substitutionally C-doped InAlP2 (P-4m2, 1.56% of P sites, 3.4×10²⁰ cm⁻³), ordered alloy, periodic array of neutral dopants, at the undoped r2SCAN lattice by r2SCAN meta-GGA (remark: the same calculation in HSE06 missed its lab check) → rigid-band optical mass change on switching on spin-orbit coupling (undoped host at the same hole concentration) 3 %
2H-MoTe2 (P63/mmc) with Sb on 1% of the Te sites (2.6×10²⁰ cm⁻³), bulk layered crystal, periodic array of neutral dopants, at the undoped r2SCAN+rVV10 lattice by r2SCAN on r2SCAN+rVV10 geometries (remark: the same calculation in HSE06 missed its lab check) → rigid-band optical mass change on switching on spin-orbit coupling (undoped host at the same hole concentration) -10 %